First-principles data

diamond cubic Sn, Br at a substitutional site, 1-in-32 replacement by HSE (remark: doubtful: it includes the strain energy of another functional's geometry) → energy of substitution 1.17 eV
TiNbCo4Al2 (No. 115), Zr-for-Nb substitution, 1-in-4 replacement by r²SCAN → energy of substitution -0.30 eV
Rb2KTa3O9 (No. 156) by r²SCAN (remark: doubtful) → harmonic mean of the directional hole effective masses 1.479 m0
KAuTe2 (P4/mbm), (100) surface, 8.0 Å film by GGA-PBEsol → ionization potential 5.25 eV
ScZr9In2 (No. 123), Sn-for-In substitution, 1-in-4 replacement by r²SCAN+rVV10 → density of states within about 0.4 eV of the Fermi energy 1.063 states/eV per atom
VRh3 (P63/mmc) by r²SCAN → density of states within about 0.4 eV of the Fermi energy 0.712 states/eV per atom
WMoS2Se2 (P3m1) by r²SCAN+D3(BJ) → unit-cell edge length a 3.233 Å, length of lattice vector c 12.67 Å
In4Al2P5Sb (No. 1) by r²SCAN → unit-cell edge length a 4.156 Å, lattice constant b 7.189 Å, length of lattice vector c 10.95 Å
LaCe3Pt16In4 (No. 215) by r²SCAN → enthalpy of formation -0.88 eV atom⁻¹
Ca3Y(001) slab (No. 129), slab thickness = 21.5 Å by GGA-PBEsol → work function φ 2.78 eV
Ca2Au3InGa4 (P-4m2), neutral Ca-on-Au antisite (5-fold site), 30-atom cell by HISS → density of states within about 0.4 eV of the Fermi energy 0.318 states/eV per atom
c-In2O3, Au-for-In substitution (site 1 of 2), 1-in-16 replacement by SCAN+rVV10 (remark: doubtful: it includes the strain energy of another functional's geometry) → energy of substitution 5.36 eV
Heusler LiRhGa2, Fe-for-Rh substitution, 1-in-8 replacement by DFT-LDA → energy of substitution 1.29 eV
hashemite (BaCrO4) by DSH → computed largest spacing between adjacent energy levels near the Fermi level 6.495 eV, computed occupied-unoccupied gap 6.495 eV; vs lab value: band gap = 2.6 eV
Nb2Pt2S6TeSe (No. 8) by r²SCAN+rVV10 → density of states within about 0.4 eV of the Fermi energy 0.367 states/eV per atom
NbGe2 (P3212) by HISS → density of states within about 0.4 eV of the Fermi energy 0.273 states/eV per atom
BaMnP2Se8(10-10) slab (No. 147), slab thickness = 10.5 Å by GGA-PBEsol → surface energy γ 0.13 J m-2
GeSi5C2(11-20) slab (No. 156), slab thickness = 8.4 Å by GGA-PBEsol → density of states within about 0.2 eV of the Fermi energy 0.177 states/eV per atom
Mg2GeSiO6 (P21/c), (010) surface, 5.0 Å film by GGA-PBEsol → ionization potential 6.08 eV
RhPtCu2 (No. 123), neutral Pt-site vacancy, 32 atoms/cell by HSE → density of states within about 0.4 eV of the Fermi energy 0.881 states/eV per atom
Ca2Rh4Sn3Sb (P-4m2), neutral Rh vacancy (site 3 of 3), 30-atom cell by r²SCAN → density of states within about 0.4 eV of the Fermi energy 0.478 states/eV per atom
Ti3Ta2NbRu6 (No. 99), Mo-for-Ta substitution (site 2 of 2), 1-in-4 replacement by GGA-PBEsol → density of states within about 0.4 eV of the Fermi energy 0.799 states/eV per atom
Li6NCl3 (No. 164), neutral Li-site vacancy (next to 3 Li and 3 N), 40-atom cell, chemical potentials of the pure elements by WC → E_form 1.35 eV
Pt2GeSi2 (No. 11) by GGA-PBEsol → incompressibility 146 GPa
KAgC2 (P4/mmm), Cu substituting for Ag, 1 in 8 by SOGGA11-X → computed largest spacing between adjacent energy levels near the Fermi level 4.863 eV, computed occupied-unoccupied gap 4.863 eV
Ti2PtAgAl2 (No. 187) by r²SCAN → enthalpy of formation -0.57 eV atom⁻¹
SrSnSeS (No. 8) by r²SCAN-L (remark: doubtful: it includes the strain energy of another functional's geometry) → mixing energy relative to SrSnS2 and SrSnSe2 in the Cm structure 7.628 meV atom⁻¹
La2ScRh4P3 (No. 115), As-for-P substitution (8-fold site), 1-in-12 replacement by SevenNet-0 (machine-learned potential) → energy of substitution 0.01 eV
Pd4AuSn (C2/m), (110) surface, 14.2 Å film by r²SCAN+D3(BJ)+SOC → surface energy γ 1.97 J m-2
tetragonal Pt3Al (No. 127) by MVS → density of states within about 0.4 eV of the Fermi energy 0.502 states/eV per atom
K2NiF4-type Ca2SiO4(100) slab (No. 139), slab thickness = 7.1 Å by HSE → computed band-gap energy 3.77 eV
stannite Cu2HgSiTe4 (I-42m), (100) surface, 12.2 Å film by SevenNet-0 (machine-learned potential) → surface energy γ 0.34 J m-2